Computed values

HSE06+D3 run on AlAuGeTe4 (I-4) finished: computed bandgap = 0.9 eV
r2SCAN run on aluminium nitride (AlN) (F-43m) finished: computed bandgap = 3.9 eV [measured: band gap = 5.4 eV (zincblende, 0 K)]
r²SCANh run on Nb5Ba3O14N (Pc) finished: computed bandgap = 2.2 eV
HSE06 run on Al5Tl4CsGe5O20 (P-4) finished: computed bandgap = 4.8 eV
r2SCAN run on zirconium nitride fluoride (ZrNF) (P2_1/c) finished: computed bandgap = 2.6 eV
HSE06 run on Bi3YO6 (Ia-3) finished: computed bandgap = 3.6 eV
HSE06 run on WO2 (P21) finished: computed bandgap = 1.2 eV
r²SCAN+D4 run on As2Te2Se (C2/m) finished: computed bandgap = 0.7 eV [measured: As2Te2Se (amorphous): optical gap = 0.83 eV (298 K, glass; edge at 15% transmission, 0.178 cm thick (absorption about 8 cm-1), optical transmission)]